Computed values

Calculations on As(N) in delta-tungsten mononitride (space group P6̄m2, No. 187) (on 1 of 18 sublattice sites) with DFT (r2SCAN) (remark: doubtful) yield an energy of substitution of 3.2 eV.

With PET-OMat-S (machine-learned potential), we obtain for Y₆Ru₈BiSb (space group P2/m, No. 10) an atomic volume of 19 Å^3/atom.

Calculations on Ag(Cu) (site 3 of 3) in PdCu₆ (space group R3̄m, No. 166) (on 1 of 24 sublattice sites) with DFT (r2SCAN) yield a density of states N(E) averaged over approximately EF ± 0.4 eV of 0.287 states/eV per atom.

Calculations on Pd₂InF₈ (space group C2/m, No. 12) with mBEEF yield a density of states N(E) averaged over approximately EF ± 0.4 eV of 0.225 states/eV per atom.

With DFT (r2SCAN), we obtain for Mg₂Ga (space group P6̄2m, No. 189) an a of 7.763 Å, a unit cell dimension c of 3.391 Å, a volumetric mass density of 3.331 g/cm3, a mean distance to the closest neighbouring atom of 2.833 Å and a min. internuclear distance of 2.749 Å. When Mg2Ga (P-62c) is measured, the density is 3.25 g/cm³ (single crystal, X-ray density).

Calculations on Nb(Ta) in ScTa₂Fe₉ (space group C2/m, No. 12) (on 1 of 6 sublattice sites) with DFT-PBEsol yield a density of states N(E) averaged over approximately EF ± 0.4 eV of 1.170 states/eV per atom, a spin polarisation in the vicinity of the Fermi level of -9.66 %, a total spin moment ms of the cell of 33.41 μ_B and a largest atomic spin magnetic moment of 1.751 μ_B.

With PET-OMat-S (machine-learned potential), we obtain for neutral V(Ni) (site 2 of 5) in TaNi₁₄Ga (space group P4/mmm, No. 123) (vs. pure elements, 32 atoms/cell) a ΔEf of 1.2 eV.

Calculations on neutral V(In) in AgInSn (space group P2/m, No. 10) (24-atom supercell) with DFT (r2SCAN) yield a density of states N(E) averaged over approximately EF ± 0.4 eV of 0.379 states/eV per atom.

Calculations on a sheet of TiCl2 (space group R3m) (3 layers) with r2SCAN+D3(BJ) yield a cleavage energy Ecl of 0.3 J/m^2.

With DFT (r2SCAN), we obtain for WTiMo₂Se₈ (space group Imm2, No. 44) a density of states N(E) averaged over approximately EF ± 0.4 eV of 0.290 states/eV per atom.

Calculations on W(Pt) in Cu3Au-type PtCu₃ (on 1 of 8 sublattice sites) with HISS yield a density of states N(E) averaged over approximately EF ± 0.4 eV of 0.284 states/eV per atom.

With MACE-MPA-0 (machine-learned potential), we obtain for the (100) surface of La2ScTe2S2 (space group I4/mmm) (9.5 Å film) an E_surf of 0.4 J/m^2.

With HSE12, we obtain for a (100) film of SrMnSi (about 10 Å thick (on the ordered crystal's own axes), with La for the outermost Sr) a density of states N(E) averaged over approximately EF ± 0.2 eV of 0.354 states/eV per atom, a spin polarisation in the vicinity of the Fermi level of -12.99 % and a largest atomic spin magnetic moment of 3.727 μ_B.

Calculations on ordered Sn₁.₅Si₁.₅N₄ (space group Imm2, No. 44) with HLE16 yield an orientationally averaged effective hole mass (harmonic average) of 0.849 m₀.

With hybrid DFT (HSE06), we obtain for a neutral Ta-on-Al antisite in Ta2WAl (space group P4/mmm) (32-atom cell) a density of states N(E) averaged over approximately EF ± 0.4 eV of 0.434 states/eV per atom.

With hybrid DFT (HSE06), we obtain for neutral V(Mg) in Mg₂ZrO₄ (space group Fd3̄m, No. 227) (28-atom supercell) a calculated maximum bandgap in the neighbourhood of the Fermi energy of 4.194 eV, a calculated E_gap (HOMO-LUMO) of 0.808 eV, a total spin moment ms of the cell of 2 μ_B and a largest atomic spin magnetic moment of 0.457 μ_B.

With PBEsol+DMFT, we obtain for TiMnFeCo (space group F4̄3m, No. 216) a calculated band gap of 0.0 eV.

With DFT (LDA), we obtain for the (010) surface of TiAl2 (space group Pmmn) (7.5 Å film) a density of states N(E) averaged over approximately EF ± 0.2 eV of 0.803 states/eV per atom.

Calculations on Nb₄Mo (space group I4/m, No. 87) with optB88-vdW yield a density of states N(E) averaged over approximately EF ± 0.2 eV of 1.136 states/eV per atom.

Calculations on neutral Cuᵢ in ScCuSnS₃ (space group P2₁/m, No. 11) (vs. pure elements, 36 atoms/cell) with DFT-PBEsol yield a ΔEf of 0.8 eV.

With hybrid DFT (HSE06), we obtain for Na substituting for K in K2LiAlH6 (space group Fm-3m) (1 in 8) (remark: doubtful: it includes the strain energy of another functional's geometry) an energy of substitution of 0.4 eV.

Calculations on Re(Mg) in magnesium metasilicate post-perovskite (space group Cmcm, No. 63) (x_Re = 25%) with DFT-PBEsol yield a total spin moment ms of the cell of 1 μ_B.

With HSEsol, we obtain for a (101) slab of TaNb₄Si₃ (space group I4/mcm, No. 140) (9.0 Å thick film) a calculated band gap of 0.0 eV.

Calculations on the (110) surface of TiVO4 (space group C2221) (13.8 Å film) with HSEsol (remark: doubtful: it includes the strain energy of another functional's geometry) yield an E_surf of 1.0 J/m^2.

With hybrid DFT (HSE06), we obtain for MnRhCl₆ (space group C2, No. 5) a largest atomic spin magnetic moment of 3.764 μ_B.

Calculations on ZrSn₂S₂Se₄ (space group C2/m, No. 12) with mTASK (remark: doubtful) yield an orientationally averaged effective hole mass (harmonic average) of 0.446 m₀.

With HISS, we obtain for ordered Sr₀.₅Ca₀.₅Ag₂Al₂ (space group Imma, No. 74) an atomic volume of 22 Å^3/atom.

With hybrid DFT (HSE06), we obtain for Ga(Fe) in Cu₃FeS₄ (space group I4̄2m, No. 121) (on 1 of 4 sublattice sites) a total spin moment ms of the cell of 7 μ_B and a largest atomic spin magnetic moment of 3.704 μ_B.

Calculations on InGa4ScN6 (space group Pmm2) with hybrid DFT (HSE06) yield an alloy formation enthalpy from the Pmm2 parent compounds Ga₅ScN₆ and In₅ScN₆ of 14.57 meV per atom.

Calculations on K(Ba) (5-fold site) in Ba₅Al₆ (space group P6̄m2, No. 187) (on 1 of 15 sublattice sites) with DFT (r2SCAN) yield an a of 6.124 Å, a unit cell dimension c of 11.19 Å, a mean distance between the dopant and its 5 nearest neighbours of 3.830 Å and a relative change in volume per atom of 0.965 %.

With DFT (r2SCAN), we obtain for TaRuGe (space group P6̄m2, No. 187) an atomic volume of 15 Å^3/atom.

Calculations on the (0001) surface of MgNiO3 (space group R-3) (9.0 Å film) with DFT (r2SCAN) yield an E_surf of 0.9 J/m^2.